Computed values

At the r2SCAN-D4//PBE0-D3(BJ) level, the gas-phase reaction ZrF4(NH2Me) → ZrF4 + MeNH2 (remark: not checked against measurements) shows a bond dissociation enthalpy at 298 K of 102.1 kJ/mol.